First-principles data

Task: estimate the CCSD(T)//PBE0-D3(BJ) result for the gas-phase reaction Al(dmap)(CH3)2 → Al(CH3N(CH2)CH2CH(CH3)O)(CH3) + CH4 (dmap: 1-dimethylamino-2-propoxide) (remark: not checked against measurements).
Answer: reaction enthalpy at 298 K 102.6 kJ/mol

Task: estimate the PBE0-D3(BJ)//ωB97X-D3(BJ) result for gas-phase ligand exchange between IrCl(CO)₃ and AlH₃ to form IrH(CO)₃ and AlH₂Cl (remark: not checked against measurements).
Answer: reaction enthalpy at 298 K -95.6 kJ/mol

Q: What does r2SCAN-D4//PBE0-D3(BJ) give for the gas-phase reaction MoO2(tBu-amd)2 + H2 → MoO2H(tBu-amd) + HtBu-amd (tBu-amd: N,N'-di-tert-butylacetamidinato) (remark: not checked against measurements)?
A: The reaction enthalpy at 298 K is 42.8 kJ/mol.

Task: estimate the PBE0-D3(BJ)//ωB97X-D3(BJ) result for the gas-phase protolysis Ru(CH3)Cp(CO)2 + N2H4 → Ru(NH2NH)Cp(CO)2 + CH4 (remark: the same calculation in ωB97M-V missed its lab check on transition metals' reaction enthalpies).
Answer: reaction enthalpy at 298 K 2.3 kJ/mol

Q: What does ωB97M(2)//PBE0-D3(BJ) give for the gas-phase reaction In(vinyl)Cl2 → InHCl2 + C2H2 (remark: not checked against measurements)?
A: The reaction enthalpy at 298 K is 160.5 kJ/mol.

Q: What does r2SCAN-D4//ωB97X-D3(BJ) give for the gas-phase reaction Al(CH3)3 + Si(OCH3)(OSiH3)3 → Al(CH3O)(CH3)2 + Si(CH3)(OSiH3)3 (second reactant: a molecular model of a methoxy group; surface modeled: silica) (remark: not checked against measurements)?
A: The reaction enthalpy at 298 K is -35.5 kJ/mol.

Task: estimate the CCSD(T)//PBE0-D3(BJ) result for the gas-phase reaction In(NEtMe) → InH + MeN=CHMe (remark: not checked against measurements).
Answer: reaction enthalpy at 298 K 129.5 kJ/mol

Q: What does r2SCAN-D4//ωB97X-D3(BJ) give for the gas-phase abstraction Ir(acac)(CO)2 + NH2 → Ir(CH3C(O)CHC(CH2)O)(CO)2 + NH3 (acac: acetylacetonate) (remark: the same calculation in ωB97M-V missed its lab check on transition metals' reaction enthalpies)?
A: The reaction enthalpy at 298 K is -59.6 kJ/mol.